Calculated properties

r2SCAN-D4/SMD//B3LYP-D4 with no outer waters gives the half-cell reaction [VO2F(OH)]⁻(aq) + H2O + H⁺(aq) + e⁻ ⇌ [VOF(OH)2(H2O)]⁻(aq) in water (remark: the same calculation in ωB97M-V/SMD missed its lab check; the method's mean absolute error on like measurements is 0.26 V) an E°_red (vs. SHE) of -0.22 V. ωB97M-V/C-PCM//B3LYP-D4 with no outer waters gives the aqueous half-reaction [WOF3(H2O)2] + H⁺ + e⁻ ⇌ [WF3(OH)(H2O)2] (remark: the same calculation in ωB97M-V/SMD missed its lab check) an E°_red (vs. SHE) of -0.74 V. ωB97M-V/C-PCM//B3LYP-D4 with no outer waters and a literature proton hydration energy gives the one-electron reduction of aqueous [WO2Cl2(OH)(H2O)]⁻ to [WOCl2(OH)3]²⁻ (remark: the same calculation in ωB97M-V/SMD missed its lab check) an E°_red (vs. SHE) of -0.65 V.